| compound | symmetry | system | theory | remark | surface energy [J/m2] |
|---|---|---|---|---|---|
| Y2RuF2 | I4/mmm | (100) surface, 7.0 Å film | BEEF-vdW | doubtful: it includes the strain energy of another functional's geometry | 1.10 |
| D022 NbAl3(100) | - | 7.6 Å thick film | SevenNet-0 (machine-learned potential) | - | 1.51 |
| tetragonal SrPdAuSi2(100) | I-4m2 | 8.7 Å thick film | DFT (r2SCAN) | - | 1.01 |
| tetragonal FePdAl2(110) | P4/mmm | 4.1 Å thick film | BEEF-vdW | doubtful: it includes the strain energy of another functional's geometry | 1.73 |
| tetragonal La3Co2Si2N3(100) | I4/mmm | 5.7 Å thick film | DFT (r2SCAN) | - | 1.88 |
| orthorhombic Cd2ZnSeTe2(100) | Cmc2_1 | 19.8 Å thick film | DFT (r2SCAN) | - | 0.27 |
| monoclinic Pt2Pd2Ni5(001) | C2/m | 11.0 Å thick film | DFT (r2SCAN) | - | 1.85 |
| monoclinic Ag3Al(001) | C2/c | 4.7 Å thick film | HSEsol | doubtful: it includes the strain energy of another functional's geometry | 0.99 |
| Cs2AgAuCl2Br4 | I4/mmm | (100) surface, 3.8 Å film | hybrid DFT (HSE06) | - | 0.10 |
| tetragonal Cs2AgAuCl6(100) | I4/mmm | 7.2 Å thick film | MACE-MPA-0 (machine-learned potential) | - | 0.10 |
| tetragonal LaPd2GaGe(100) | P4/nmm | 6.5 Å thick film | hybrid DFT (HSE06) | doubtful: it includes the strain energy of another functional's geometry | 1.19 |
| orthorhombic BaSr2Zn4(100) | Immm | 4.4 Å thick film | r2SCAN+SOC | doubtful: it includes the strain energy of another functional's geometry | 0.57 |
| hexagonal LaPtAs(11-20) | P-6m2 | 4.3 Å thick film | DFT-PBEsol | - | 1.27 |
| cubic Y2CuGa(110) | Fm-3m | 4.9 Å thick film | DFT-PBEsol | - | 1.18 |
| tetragonal CaRh2GaSi(100) | P4/nmm | 4.1 Å thick film | DFT (r2SCAN) | - | 1.41 |
| CaCl2-type PtO2(001) | - | 6.3 Å thick film | SevenNet-0 (machine-learned potential) | - | 1.42 |